Ti4Ag2O9 (C2/m, No. 12), Cl substitutional on O, 4i, frac. coords. 0.48 0 0.14, atomic μ fixed by the host's decomposition phases
functional: r2SCAN with HSE06 band edges
formation energy with Fermi level at valence band top (charge +1): 0.14 eV

Ca2Ba3Si2N6 (C2/c, No. 15), Cr substitutional on Ca, under the most favorable growth conditions for the defect
functional: r2SCAN with HSE06 band edges
remark: further charges may be stable
formation energy with Fermi level at valence band top (charge +4): -0.43 eV

ordered Hf0.5Zr0.5O2 (P-1, No. 2), O interstitial, under the most favorable growth conditions for the defect
functional: r2SCAN with HSE06 band edges
formation energy with Fermi level at valence band top (charge +2): 0.89 eV

Fr2ZrW3O12 (C2), Nb on W's site, site 2b at 0 0.48 0.5, in the growth that favours it most
functional: r2SCAN with HSE06 band edges
formation energy with Fermi level at valence band top (charge -1): 2.84 eV

Ga7BN8 (Cm, No. 8), Ga interstitial, under the most favorable growth conditions for the defect
functional: r2SCAN with HSE06 band edges
remark: further charges may be stable
formation energy with Fermi level at valence band top (charge +2): 0.14 eV

ZnCd2O3 (Imm2, No. 44), Zn interstitial, under the most favorable growth conditions for the defect
functional: r2SCAN with HSE06 band edges
remark: further charges may be stable
formation energy with Fermi level at valence band top (charge +2): -2.11 eV
formation energy with Fermi level at valence band top (charge +1): -0.90 eV
formation energy with Fermi level at valence band top (charge 0): 0.35 eV

YLiKF5 (P21/c, No. 14), F interstitial, under the most favorable growth conditions for the defect
functional: r2SCAN with HSE06 band edges
formation energy with Fermi level at valence band top (charge +1): 0.84 eV

ferroelectric orthorhombic HfO2, vanadium substitutional on Hf, under the most favorable growth conditions for the defect
functional: r2SCAN with HSE06 band edges
remark: further charges may be stable
formation energy with Fermi level at valence band top (charge +1): -1.23 eV
formation energy with Fermi level at valence band top (charge 0): 0.94 eV
formation energy with Fermi level at valence band top (charge -1): 3.70 eV
formation energy with Fermi level at valence band top (charge -2): 8.25 eV

Ruddlesden-Popper SrLa2Al2O7 (I4/mmm), V on Al's site, in the growth that favours it most
functional: r2SCAN with HSE06 band edges
formation energy with Fermi level at valence band top (charge +2): -4.95 eV
formation energy with Fermi level at valence band top (charge +1): -2.77 eV
formation energy with Fermi level at valence band top (charge 0): 0.15 eV

YBiP2O8 (I-4m2, No. 119), Pb substitutional on Bi, under the most favorable growth conditions for the defect
functional: r2SCAN with HSE06 band edges
formation energy with Fermi level at valence band top (charge +1): 0.02 eV

ordered Mg0.25Hg0.25Zn0.5Se (I-42m, No. 121), Mn substitutional on Mg, under the most favorable growth conditions for the defect
functional: r2SCAN+rVV10 with HSE06 band edges
formation energy with Fermi level at valence band top (charge +2): -0.08 eV
formation energy with Fermi level at valence band top (charge +1): -0.20 eV
formation energy with Fermi level at valence band top (charge 0): 0.01 eV

YVO4 (I41/amd), Si on V's site, in the growth that favours it most
functional: r2SCAN with HSE06 band edges
remark: further charges may be stable
formation energy with Fermi level at valence band top (charge 0): 1.44 eV
formation energy with Fermi level at valence band top (charge -1): 3.00 eV

diamond (C), Zn substitutional, under the most favorable growth conditions for the defect
functional: r2SCAN with HSE06 band edges
formation energy with Fermi level at valence band top (charge -1): 12.04 eV
formation energy with Fermi level at valence band top (charge -2): 15.27 eV

SnCdF6 (R-3, No. 148), Sb substitutional on Sn, under the most favorable growth conditions for the defect
functional: r2SCAN with HSE06 band edges
formation energy with Fermi level at valence band top (charge 0): 1.06 eV

Pb3ZrTi2O9 (Cm), Pb on Zr's site, in the growth that favours it most
functional: r2SCAN with HSE06 band edges
formation energy with Fermi level at valence band top (charge +2): 1.87 eV
formation energy with Fermi level at valence band top (charge 0): 0.88 eV

ordered Ba0.75Sr0.25O (Cmmm, No. 65), Ba interstitial, under the most favorable growth conditions for the defect
functional: r2SCAN with HSE06 band edges
remark: further charges may be stable
formation energy with Fermi level at valence band top (charge +2): -2.65 eV
formation energy with Fermi level at valence band top (charge +1): 0.73 eV
formation energy with Fermi level at valence band top (charge 0): 4.13 eV

Nb2CaO4 (Pbcm, No. 57), Cl substitutional on O, 4d site at (0.49, 0.64, 0.25), at the chemical potential limit giving the lowest defect formation energy
functional: r2SCAN with HSE06 band edges
remark: further charges may be stable
formation energy with Fermi level at valence band top (charge +1): 1.56 eV

BaTi4O9 (Pmmn), Al on Ti's site, site 4e at 0.25 0.54 0.69, in the growth that favours it most
functional: r2SCAN with HSE06 band edges
remark: further charges may be stable
formation energy with Fermi level at valence band top (charge +1): 0.38 eV
formation energy with Fermi level at valence band top (charge 0): 1.85 eV

In6TeO12 (R-3), C on O's site, site 18f at 0.03 0.18 0.88, in the growth that favours it most
functional: r2SCAN with HSE06 band edges
remark: further charges may be stable
formation energy with Fermi level at valence band top (charge +3): -3.00 eV
formation energy with Fermi level at valence band top (charge +2): -0.26 eV
formation energy with Fermi level at valence band top (charge +1): 2.56 eV

Y2SrO4 (Fd-3m, No. 227), vanadium substitutional on Y, under the most favorable growth conditions for the defect
functional: r2SCAN with HSE06 band edges
formation energy with Fermi level at valence band top (charge +2): -4.05 eV
formation energy with Fermi level at valence band top (charge +1): -1.83 eV
formation energy with Fermi level at valence band top (charge 0): 1.25 eV
formation energy with Fermi level at valence band top (charge -1): 5.37 eV

double perovskite NbTmBa2O6, La substitutional on Ba, under the most favorable growth conditions for the defect
functional: r2SCAN with HSE06 band edges
remark: further charges may be stable
formation energy with Fermi level at valence band top (charge +1): -3.23 eV
formation energy with Fermi level at valence band top (charge 0): 0.88 eV

Sr6CaHfB6O18 (R-3, No. 148), Al substitutional on Hf, under the most favorable growth conditions for the defect
functional: r2SCAN with HSE06 band edges
remark: further charges may be stable
formation energy with Fermi level at valence band top (charge 0): 0.50 eV
formation energy with Fermi level at valence band top (charge -1): 2.05 eV

W2LaRbO8 (C2/m, No. 12), N substitutional on O, 4i site at (0.49, 0, 0.65), under the growth conditions most favorable for the defect
functional: r2SCAN with HSE06 band edges
formation energy with Fermi level at valence band top (charge +2): -0.29 eV

Ga3O7P (R3m, No. 160), S substitutional on O, 9b (0.21 0.79 0.77), allowed μi giving the lowest defect E_form
functional: r2SCAN with HSE06 band edges
remark: further charges may be stable
formation energy with Fermi level at valence band top (charge +1): -0.31 eV